CdSn$_3$Zn$_2$O$_6$ (space group Pm, #6), neutral V$_{Sn}$ (site 1 of 3), calculated in a cell of 24 atoms | HSE06+D3 | mean outward relaxation of the nearest neighbours around the defect: 0.313 angstrom | largest displacement of a host atom: 0.786 angstrom
YIr$_2$Si$_2$ (space group Cmme, #67), Hf$_{Y}$, 1 out of 6 | LAK | mean density of states in a window of roughly ±0.4 eV centred on E$_F$: 0.400 states/eV per atom
FeIr$_2$Pd (space group R3m, #160) | MACE-MPA-0 (machine-learned potential) | Hill shear modulus: 115.7 GPa | E$_{VRH}$: 302.2 GPa | elastic constant C$_{11}$: 456.7 GPa | elastic constant C$_{12}$: 192.2 GPa | elastic constant C$_{13}$: 147.9 GPa | elastic constant C$_{33}$: 454.1 GPa
SrMg$_2$PtIn (space group I4mm, #107), neutral In$_{Pt}$, calculated in a cell of 25 atoms | optB86b-vdW | mean density of states in a window of roughly ±0.4 eV centred on E$_F$: 0.533 states/eV per atom
HP2-silicon(IV) sulfide (space group P2$_1$/c, #14), Ge$_{Si}$ (site 1 of 3), 1 out of 12 | evGW0@r2SCAN | calculated largest gap near E$_F$: 4.640 eV | calculated energy separation between the highest filled and lowest empty states: 4.640 eV
MnCaCl4 (space group No. 10) | r2SCAN+rVV10 | lattice constant a: 5.805 angstrom | unit-cell edge length b: 3.851 angstrom | lattice parameter c: 6.696 angstrom | ρ$_{calc}$: 2.627 g/cm³ | average distance from each atom to its closest neighbor: 2.577 angstrom | lattice parameter β (conventional cell): 90.32 deg
Y$_3$CBi(10$\bar{1}$0) surface (space group P6$_3$/mmc, #194), 11.7-Å-thick slab | DFT (LDA) (remark: doubtful: it includes the strain energy of another functional's geometry) | specific surface energy: 0.81 J m⁻²
PdNi$_3$(11$\bar{2}$0) surface (space group R$\bar{3}$m, #166), 6.4-Å-thick slab | MEAM (force field) | specific surface energy: 1.78 J m⁻²
Y$_3$TiGa$_{12}$ (space group P4/mmm, #123), neutral V$_{Ga}$ (site 2 of 5), 32 atoms per supercell, pure elements as reference | DFT-r2SCAN (remark: doubtful) | E$_f$: 0.35 eV
TiMoMn$_4$ (space group F$\bar{4}$3m, #216) | LDA (VWN) | mean density of states in a window of roughly ±0.4 eV centred on E$_F$: 1.462 states/eV per atom
CdZn$_3$O$_4$ (space group Pmn2$_1$, #31), Cu$_{Cd}$, 1 out of 4 | DFT-r2SCAN | net spin magnetic moment per cell: 1 μ_B | maximum spin magnetic moment on a single atom: 0.662 μ_B
SrCaAg$_2$ (space group P4/mmm, #123) | v2-sregTM | mean density of states in a window of roughly ±0.4 eV centred on E$_F$: 0.691 states/eV per atom